GaS monolayer, free-standing, with one top-side S point vacancy and one K atom, where the adatom comes to rest after approaching the upper face by r²SCAN+rVV10 → Bader charge of K 0.89 e, Hirshfeld moment of K 0.01 μB, net spin moment 1 μB, shortest K-S distance 3.21 Å, shortest K-Ga distance 3.53 Å
one K atom on unsupported monolayer h-BN with one missing N atom, adsorption site on approach from below by r²SCAN+rVV10 → Bader charge of K 0.86 e, Hirshfeld moment of K 0.00 μB, net spin moment 0 μB, shortest K-N distance 2.97 Å, shortest K-B distance 3.04 Å
amorphous Al2O3 with one added K atom, q = +1 e, averaged over the simulation cells by r2SCAN meta-GGA (remark: a learned potential made the glass) → Bader charge of K (at the transition state of migration) 0.78 e, net spin moment (at the transition state of migration) 0 μB, distance from K to its nearest atom (at the transition state of migration) 2.30 Å, strain energy of the glass (at the transition state of migration) 3.52 eV
single potassium atom on free-standing graphene with a V6 hexavacancy (one ring), at its final position after adsorption by r²SCAN+rVV10 → Bader charge of K 0.84 e, Hirshfeld moment of K 0.02 μB, net spin moment 1 μB, shortest K-C distance 2.87 Å
one K atom on suspended single-layer 1H-WS2 with a vacancy cluster of one W plus three nearest-neighbour S atoms, cut from the top face, adsorption site on approach from below by r²SCAN+rVV10 → Bader charge of K 0.88 e, Hirshfeld moment of K 0.01 μB, net spin moment 1 μB, shortest K-S distance 3.29 Å, shortest K-W distance 3.71 Å
an extra K atom in amorphous AlN, charge +1, mean over cells by r2SCAN meta-GGA (remark: a learned potential made the glass) → Bader charge of K (at the start of migration) 0.73 e, net spin moment (at the start of migration) 0 μB, distance from K to its nearest atom (at the start of migration) 2.52 Å, strain energy of the glass (at the start of migration) 1.45 eV
amorphous La2Si2O7 with one added K atom, q = +1 e, averaged over the simulation cells by r2SCAN meta-GGA (remark: a learned potential made the glass) → Bader charge of K (at the transition state of migration) 0.83 e, net spin moment (at the transition state of migration) 0 μB, distance from K to its nearest atom (at the transition state of migration) 2.44 Å, strain energy of the glass (at the transition state of migration) 2.49 eV
interstitially incorporated K in H-containing amorphous SiOCN (11% H), q = +1 e, averaged over the simulation cells by r2SCAN meta-GGA (remark: the glass is a bond-switching model) → Bader charge of K (at the transition state of migration) 0.88 e, net spin moment (at the transition state of migration) 0 μB, distance from K to its nearest atom (at the transition state of migration) 2.47 Å, strain energy of the glass (at the transition state of migration) 0.54 eV